CGe3Si2 (space group P3m1) by PET-OMAD-S (machine-learned potential) => enthalpy of formation 0.37 eV/atom
Al3RhS6(11-20) slab (space group R-3), slab thickness = 12.0 Å by r2SCAN+D3(BJ)-ATM => ionization potential (IP) 6.56 eV
antiperovskite Co3NPd, neutral H_i, vs. pure elements, 35 atoms/cell by r²SCAN => formation enthalpy 0.29 eV
NbSi6Ta3V6 (space group Amm2) by r²SCAN => cell length a 4.889 Å, cell parameter along the b axis 12.91 Å, unit-cell parameter c 7.113 Å
Co2La5Sn (space group Fmmm), Fe_Co, on 1 of 8 sublattice sites by HSE06 => density of states within about 0.4 eV of the Fermi energy 0.777 states/eV per atom
SrMgSn (space group Pnma), (001) surface, 8.7 Å film by PBEsol+D3(BJ) => ionization potential (IP) 1.85 eV
CrFeNi6 (space group P4/mmm), Pt substituting for Ni (next to 2 Cr, 2 Fe and 8 Ni), 1 in 24 by r²SCAN => density of states within about 0.4 eV of the Fermi energy 0.831 states/eV per atom, spin polarization around the Fermi energy 11.04 %, total magnetic moment per cell 38.37 μ_B, highest spin moment of any atom 3.230 μ_B
PtS3Se3Sn2 (space group P3m1) by HSE06+D3(BJ) => enthalpy of formation -0.50 eV/atom
α-P2Zn3, Te_P (site 1 of 3), on 1 of 16 sublattice sites by r²SCAN => cell length a 8.098 Å, unit-cell parameter c 11.39 Å, ⟨d⟩ from the doped site to its 4 NNs 2.649 Å, relative change in mean atomic volume 2.156 %
Nb2SSeTe2 (space group P3m1) by LDA (remark: doubtful: the cell's symmetry or starting geometry may have kept it from a lower structure) => density of states within about 0.4 eV of the Fermi energy 0.721 states/eV per atom
Pd2Ni2Zn3 (space group R-3m) by r2SCAN+rVV10 => enthalpy of formation -0.31 eV/atom
MoNbS6V, neutral Va_S (next to 1 Nb and 2 V) in a sheet, supercell of 27 atoms by HISS (remark: doubtful: the k-points may have missed a band edge, or a crossing of bands) => ionization potential (IP) 6.48 eV
AlGa2InS6 (space group C2/c), neutral In_Al, supercell of 40 atoms by SG4 => calculated widest band gap in the vicinity of the Fermi level 1.243 eV, calculated HOMO-LUMO gap 1.243 eV
Au2CoZn5(100) slab (space group I4/mmm), slab thickness = 9.8 Å by LDA => WF 4.52 eV
Ga3AlP4 (space group I212121), neutral Ga-on-Al antisite, 32-atom cell, from the pure elements by LDA (remark: doubtful: it includes the strain energy of another functional's geometry) => formation enthalpy 0.42 eV
Pb6S2SeTe3 (space group Pmmm) by GAM => V/N 34.4 Å³/atom
Cu8V (space group I4/mmm) by MACE-MPA-0 (machine-learned potential) (remark: not the ground state) => V/N 12.4 Å³/atom
Mo2ReSe6 (space group Cm), ultrathin sheet, 2L by r2SCAN+D3(BJ) => cleavage energy 0.49 J/m²
Mo3NbS7Se (space group Cm), neutral Vac_Mo (next to 6 S), supercell of 24 atoms by r2SCAN+D3(BJ) (remark: doubtful: the cell, or its vacuum, may be too small for this result) => density of states within about 0.4 eV of the Fermi energy 0.142 states/eV per atom
Al2LaPd4Y (space group P-6m2), Zn_Al, on 1 of 8 sublattice sites by PBEsol => density of states within about 0.4 eV of the Fermi energy 0.535 states/eV per atom
IrV3Zr2 (space group R-3m) by PET-MAD-S 1.6 (machine-learned potential) => elastic stiffness coefficient c44 66.00 GPa, Poisson's ratio (Hill) 0.321, polycrystalline P-wave velocity 4.894 km s⁻¹, isotropic aggregate V_S 2.512 km s⁻¹, Debye temperature (elastic) 327.8 K
beta-O5V2 (space group P21/m) by rev-vdW-DF2 => direction-averaged hole mass m_h (harmonic mean) 2.550 m₀
Co6FeGe (space group P-6m2) by r²SCAN => density of states within about 0.4 eV of the Fermi energy 0.958 states/eV per atom, spin polarization around the Fermi energy -68.12 %, highest spin moment of any atom 2.923 μ_B
B2Ca3IrNi6 (space group C2/m), Ga_B, on 1 of 6 sublattice sites by BEEF-vdW => density of states within about 0.4 eV of the Fermi energy 0.559 states/eV per atom